First-principles data

MoLuO4 (No. 15), Zr on the Lu site, site fraction 1/4 by DFT-PBEsol -> mean density of states in a window of roughly ±0.4 eV centred on EF 0.307 states/eV per atom, spin polarization ratio near the Fermi energy 63.74 %, total magnetization of the cell 4.841 μB, largest local spin magnetic moment μ_spin 0.585 μB